Computed values

| Formula | Symmetry | Functional | Magnetization M [Bohr magnetons per atom] |
|---|---|---|---|
| Mg2Ta2Mo3N8 | Cmcm | DFT (r2SCAN) | 0.00 |
| ZnHf(BO3)2 | R-3 | r2SCANh | 0.00 |